DFT results

Compound & Space group & System & Method & Result \\
\hline
In6NP2As3 & #156 & +2% biaxial strain parallel to (0001) & DFT (PBEsol) & lowest optical phonon at the zone centre (negative if imaginary) 28.14 cm⁻¹ \\
ZrNi6Al & #123 & - & AM05 & density of states within about 0.2 eV of the Fermi level 0.750 states/eV per atom \\